Computed values

With r²SCAN+rVV10 with HSE06 band edges, we obtain for cubic Rb2O(110) covered by orthorhombic Ca2SnO4(101) a barrier height for holes going from Ca2SnO4 to Rb2O of -2.09 eV and a barrier height for electrons going from Rb2O to Ca2SnO4 of -0.366 eV.